DFT results

Formula & Symmetry & Case & Method & Remark & Result \\
\hline
(2×2)-O_hcp/Ru(0001) at θ_O = 0.25 & - & surface Ru atom (bonded to 9 Ru, and to P of the adsorbate; 1.2 Å below the adsorbate-free surface's top heavy atom) beside intact adsorbed PH3, 0.99 nm⁻² coverage & PBEsol ΔSCF on r2SCAN+rVV10 geometries & its lab check passed, but had no case like this; at best metastable, as a reacted form is lower & Ru 3d5/2 core-level binding energy (CLBE, Fermi-level reference, aligned to one measured peak) 279.65 eV; Ru 3d5/2 chemical shift referenced to the substrate's own Ru 3d5/2 line -0.34 eV \\
polar orthorhombic (Pca21) ZrO2 with Al on 6.25% of the cation sites and F on 3.12% of the anion sites & - & stress-free, one quasi-random Zr30Al2O62F2 cell, single domain, axis 1 the long one and 3 along the polarization as counted from fluorite & r2SCAN+rVV10 & - & clamped-ion piezoelectric stress constant e33 0.59 C/m2; internal-relaxation part of the piezoelectric stress coefficient e33 -2.35 C/m2; elastic constant C33 without internal-strain relaxation 430 GPa \\
the reaction Al(CH3)Cl2* → Al(CH3)Cl* + Cl* on Al/Co-terminated CoAl(110) & - & - & harmonic transition-state theory on r2SCAN+rVV10//rev-vdW-DF2 & the same calculation in rev-vdW-DF2 missed its lab check on barriers; the saddle is mainly another motion than the bond's breaking; the slab's lower magnetic state isn't used & log10 of the rate constant of the forward reaction in s⁻¹ at 200 °C 12.6; log10 of the rate constant of the forward reaction in s⁻¹ at 300 °C 12.5; log10 of the rate constant of the forward reaction in s⁻¹ at 400 °C 12.5; base-10 logarithm of the per-site reverse rate constant in s⁻¹ at 300 °C and unit coverages 6.7; log10 of the reactive sticking probability at 300 °C 0.0 \\
monoclinic ordered Hf$_{0.5}$Zr$_{0.5}$O$_{2}$ & Pc & substitutional germanium impurity at the hafnium site, chemically ordered alloy, most stable configuration at every charge state & HSE06 hybrid DFT & not checked against measurements & (0/2−) transition level above the valence band 3.91 eV; pressure coefficient of ε(0/-2) − E$_{V}$ 33 meV/GPa; pressure coefficient of E$_{C}$ − ε(0/-2) -22 meV/GPa \\
HCOOH* on hexagonal La$_{2}$O$_{3}$(0001) hydroxylated to 10.0 OH per nm² & - & molecularly adsorbed at 0.83 per nm² & r2SCAN+rVV10 & one of several forms of this termination; the surface is metastable, as it has a lower form; at best metastable, as a reacted form is lower in r2SCAN+rVV10; a bond of the surface opens & surface deformation energy 1.38 eV; adsorbate distortion energy 1.85 eV; ΔE$_{int}$ of the deformed adsorbate and slab -3.91 eV; dispersion component of the adsorption energy from the nonlocal correlation functional -0.26 eV; adsorption ΔZPE 0.06 eV; highest normal-mode wavenumber of the adsorbate in the harmonic approximation 3181 cm⁻¹ \\
O interstitial near the amorphous HfO$_{2}$/amorphous In$_{3}$GaZn$_{2}$O$_{8}$ interface & - & 0.4 Å into the amorphous In3GaZn2O8 from interface 1, bonded to 1 Hf + 1 O + 2 Zn at charge 0, bonded to 2 In + 2 Zn at charge -2 & HISS & one site in one model; a metastable level in HSE06; the glass itself may hold the carrier; not converged with the cell's size; the same calculation in HSE06 missed its lab check & 0/-1 CTL referenced to the VBM of amorphous In$_{3}$GaZn$_{2}$O$_{8}$ 2.53 eV \\
TiN(111), with a full layer of O in the places of the next N, after adsorbing 6.5 F per nm² & - & reaction F(g) → F(surface), 0.93 nm^2 surface supercell & r2SCAN+rVV10 & not checked against measurements; a rebuilt layer, which a real surface needn't reach & mean ΔE$_{rxn}$ from zero up to this coverage -4.67 eV \\
loss of one F atom from adsorbed CFC(O)O to the Ir(111) surface, leaving CC(O)O* and F* & - & - & harmonic transition-state theory on rev-vdW-DF2 & this method missed its lab check on barriers & log10 of the rate constant of the forward reaction in s⁻¹ at 200 °C 7.4; log10 of the rate constant of the forward reaction in s⁻¹ at 300 °C 8.4; log10 of the rate constant of the forward reaction in s⁻¹ at 400 °C 9.1; base-10 logarithm of the per-site reverse rate constant in s⁻¹ at 300 °C and unit coverages 7.4 \\